Calculated properties

Co3Ni4Pd (C2/m) / r²SCAN / nearest neighbours (Co–Co): 2.42 Å / nearest neighbours (Co–Ni): 2.42 Å / nearest neighbours (Ni–Pd): 2.54 Å
La2Pd2Ag (P4/mbm, tetragonal) / r²SCAN / elastic constant (C11): 88.3 GPa / elastic constant (C12): 64.8 GPa / elastic constant (C13): 59.7 GPa / elastic constant (C33): 112 GPa / elastic constant (C44): 24.7 GPa / elastic constant (C66): 23.5 GPa
RbMnP3O9 (R3) / r2SCAN+U / magnetic moment: 0.00 μB/atom
YPdTeO6 (P-31c) / r²SCAN / magnetic moment: 0.00 μB/atom